DFT results

Within B2GP-PLYP-D3(BJ)//ωB97X-D3(BJ), the gas-phase dissociative ionization e⁻ + SnCl2(thf) → SnCl2 + THF⁺ + 2 e⁻ (thf: tetrahydrofuran) (remark: not checked against measurements) is found to have a thermochemical threshold energy at 0 K of 10.25 eV. Within B2GP-PLYP-D3(BJ)//ωB97X-D3(BJ), the reaction CF3SH(g) + e⁻ → CF2SH⁺(g) + F(g) + 2e⁻ (parent molecule: trifluoromethanethiol) (remark: not checked against measurements) is found to have a thermochemical threshold energy at 0 K of 12.65 eV. Within B2GP-PLYP-D3(BJ)//ωB97X-D3(BJ), ion-pair production in the gas phase (e + VOBr → VBr⁺ + O⁻ + e) (remark: not checked against measurements) is found to have a thermochemical threshold energy at 0 K of 12.63 eV. the reaction C2HF(g) + e⁻ → C2F⁺(g) + H(g) + 2e⁻ (parent molecule: fluoroacetylene) was studied in PBE0-D3(BJ)//ωB97X-D3(BJ), where its thermochemical threshold energy at 0 K equals 16.66 eV. the reaction SeH(CF3)(g) + e⁻ → SeH(g) + CF3⁺(g) + 2e⁻ was studied in r²SCAN-D4//ωB97X-D3(BJ) (remark: not checked against measurements), where its thermochemical threshold energy at 0 K equals 11.71 eV. the gas-phase dissociative ionization e⁻ + SbCl2(SMe) → SbCl(SMe)⁺ + Cl + 2 e⁻ was studied in r²SCAN-D4//ωB97X-D3(BJ) (remark: not checked against measurements), where its thermochemical threshold energy at 0 K equals 10.83 eV. Within r²SCAN-D4//ωB97X-D3(BJ), the gas-phase ion-pair formation e⁻ + SnMe2I → SnMeI⁺ + CH3⁻ + e⁻ (remark: not checked against measurements) is found to have a thermochemical threshold energy at 0 K of 9.56 eV. the gas-phase dissociative ionization e⁻ + AlH2(vinyl) → AlH2 + C2H3⁺ + 2 e⁻ was studied in PBE0-D3(BJ)//ωB97X-D3(BJ) (remark: not checked against measurements), where its thermochemical threshold energy at 0 K equals 12.42 eV. Within ωB97M-V//ωB97X-D3(BJ), the reaction MoOCl(OH)(g) + e⁻ → MoOCl(g) + OH⁺(g) + 2e⁻ (remark: not checked against measurements) is found to have a thermochemical threshold energy at 0 K of 17.54 eV. Within r²SCAN-D4//ωB97X-D3(BJ), gas-phase WOCl4⁺ production via e⁻ + WOCl4(C2H4) → WOCl4⁺ + C2H4 + 2e⁻ (remark: not checked against measurements) is found to have a thermochemical threshold energy at 0 K of 10.44 eV. Within PBE0-D3(BJ)//ωB97X-D3(BJ), the gas-phase dissociative ionization e⁻ + MoO(Me-amd)2 → Mo(Me-amd)2 + O⁺ + 2 e⁻ (Me-amd: N,N'-dimethylacetamidinato) (remark: not checked against measurements) is found to have a thermochemical threshold energy at 0 K of 20.56 eV. the gas-phase dissociative electron attachment e⁻ + HNiPr2 → NiPr2 + H⁻ (parent molecule: diisopropylamine) was studied in ωB97M-V//ωB97X-D3(BJ) (remark: not checked against measurements), where its thermochemical threshold energy at 0 K equals 3.20 eV. the gas-phase dissociative ionization e⁻ + MoOCl(NEtMe) → MoCl(NEtMe) + O⁺ + 2 e⁻ was studied in ωB97M-V//ωB97X-D3(BJ) (remark: not checked against measurements; a ground state's spin is unsure), where its thermochemical threshold energy at 0 K equals 20.24 eV. Within B2GP-PLYP-D3(BJ)//ωB97X-D3(BJ), the gas-phase dissociative ionization e⁻ + Te(vinyl)Cl → Te(vinyl)⁺ + Cl + 2 e⁻ (remark: not checked against measurements) is found to have a thermochemical threshold energy at 0 K of 10.75 eV. Within ωB97M-V//ωB97X-D3(BJ), the gas-phase dissociative electron attachment e⁻ + Y(tBu)Cl2 → YCl2 + tBu⁻ (remark: not checked against measurements) is found to have a thermochemical threshold energy at 0 K of 2.69 eV. Within CCSD(T)//ωB97X-D3(BJ), the process CF3CH2CHF2(g) + e⁻ → CF3CH2CHF(g) + F⁺(g) + 2e⁻ (parent molecule: 1,1,1,3,3-pentafluoropropane) is found to have a thermochemical threshold energy at 0 K of 22.42 eV. Within r²SCAN-D4//ωB97X-D3(BJ), the electron-induced heterolytic cleavage ClCN → CN⁻ + Cl⁺ in the gas phase (parent molecule: cyanogen chloride) (remark: not checked against measurements) is found to have a thermochemical threshold energy at 0 K of 13.69 eV. the gas-phase ion-pair formation e⁻ + YCl3(NCMe) → YCl2(NCMe)⁺ + Cl⁻ + e⁻ (NCMe: acetonitrile) was studied in B2GP-PLYP-D3(BJ)//ωB97X-D3(BJ) (remark: not checked against measurements), where its thermochemical threshold energy at 0 K equals 7.39 eV. Within r²SCAN-D4//ωB97X-D3(BJ), the gas-phase dissociative electron attachment e⁻ + GeH2(NMe2)2 → GeH(NMe2)2 + H⁻ (remark: not checked against measurements) is found to have a thermochemical threshold energy at 0 K of 2.52 eV. Within ωB97M-V//ωB97X-D3(BJ), dissociative electron attachment to gas-phase POBr yielding Br⁻ and PO (remark: not checked against measurements) is found to have a thermochemical threshold energy at 0 K of -0.18 eV. the gas-phase dissociative ionization e⁻ + SiH2(NMe2)2 → SiH2(NMe2) + NMe2⁺ + 2 e⁻ was studied in PBE0-D3(BJ)//ωB97X-D3(BJ) (remark: not checked against measurements; a ground state's spin is unsure; the ion is taken intact, though it has a lower isomer), where its thermochemical threshold energy at 0 K equals 12.42 eV. the gas-phase ion-pair formation e⁻ + Ga(acac)2 → Ga(acac)⁺ + acac⁻ + e⁻ (acac: acetylacetonato) was studied in PBE0-D3(BJ)//ωB97X-D3(BJ) (remark: not checked against measurements), where its thermochemical threshold energy at 0 K equals 7.12 eV. Within r²SCAN-D4//ωB97X-D3(BJ), the gas-phase dissociative electron attachment e⁻ + SiH3(iPr-amd) → SiH2(iPr-amd)⁻ (rearranged) + H (iPr-amd: N,N'-diisopropylacetamidinato) (remark: not checked against measurements) is found to have a thermochemical threshold energy at 0 K of 2.29 eV. Within r²SCAN-D4//ωB97X-D3(BJ), the gas-phase ion-pair formation e⁻ + MeCH=NH → CH2CHNH⁺ (rearranged) + H⁻ + e⁻ (parent molecule: ethanimine) (remark: not checked against measurements) is found to have a thermochemical threshold energy at 0 K of 11.35 eV.